Calculations on magnesium boron nitride [P4/mmm] with PET-MAD-S 1.6 (machine-learned potential) (remark: without LO-TO splitting) yield a top optical phonon of 1752 cm-1.
With GFN1-xTB (tight binding), we obtain for Mo3ReSSe7 [Pm] (remark: doubtful: it relaxed to a cell whose proportions differ from the given one's by over 8%) a volume of 19 Å³/atom.